| Formula | Symmetry | System | Functional | Remark | Highest zone-center phonon frequency [cm-1] |
|---|---|---|---|---|---|
| AlCdInO$_4$ | R3m, #160 | at a pressure of 7.5 GPa | PET-OMat-S (machine-learned potential) | without LO-TO splitting | 700 |
| beta1-Ni$_3$Si | - | ε$_{biax}$ = +3.6% in the (111) plane, all other strains zero | PBEsol | without LO-TO splitting | 293 |